First-principles data

MgZnO2 (Pmc21) with W on 3.12% of the Mg sites (6.6×10²⁰ cm⁻³), ordered alloy, periodic array of neutral dopants, at the undoped r2SCAN lattice, site symmetry m, no spin-orbit coupling | r²SCAN (remark: the same calculation in HSE06 missed its lab check; another form is close in energy, and other methods may prefer it) | theoretical energy gap change of the dopant-free host with an equal number of excess electrons in a homogeneous neutralizing background -0.014 eV | blue shift of the absorption edge of the undoped host at the same electron concentration in jellium 0.747 eV | m*$_e$,opt of the undoped host at matched carrier density with jellium compensation 0.438 m₀ | intraband plasma frequency of the pure host at equal electron doping with a homogeneous neutralizing background 1.44 eV
2H-MoTe$_2$ (P63/mmc) substitutionally doped with iodine to 5.4×10²⁰ cm⁻³ (2.08% of the tellurium sites), non-SOC calculation, bulk layered phase, ordered array of charge-neutral dopants, undoped lattice constants from r2SCAN+rVV10 | TASK on r2SCAN+rVV10 geometries (remark: the same calculation in HSE06 missed its lab check) | theoretical energy gap change of the dopant-free host with an equal number of excess electrons in a homogeneous neutralizing background -0.008 eV
SiGe (F-43m) with Cd on 6.25% of the Ge sites (1.5×10²¹ cm⁻³), ordered alloy, periodic array of neutral dopants, at the undoped r2SCAN lattice, no spin-orbit coupling | HSE06 on r2SCAN geometries (remark: this method missed its lab check) | theoretical ΔE$_g$ (undoped host, same hole density, jellium background) 0.004 eV | hole optical effective mass (undoped host, same hole concentration, jellium background) 0.387 m₀ | unscreened plasmon energy of the undoped host at matched hole density in a homogeneous neutralizing background 3.23 eV
orthorhombic Pmc2₁ MgZnO$_2$ with Sb at 1.3×10²¹ cm⁻³ on 6.25% of Zn sites, long-range-ordered alloy, q = 0 dopant with periodic images, r2SCAN lattice of the undoped host, site point group m, no SOC | HSE06 on r2SCAN geometries (remark: this method missed its lab check; another form is close in energy, and other methods may prefer it) | theoretical energy gap change of the dopant-free host with an equal number of excess electrons in a homogeneous neutralizing background -0.164 eV | blue shift of the absorption edge of the undoped host at the same electron concentration in jellium 0.994 eV | m*$_e$,opt of the undoped host at matched carrier density with jellium compensation 0.473 m₀ | intraband plasma frequency of the pure host at equal electron doping with a homogeneous neutralizing background 1.96 eV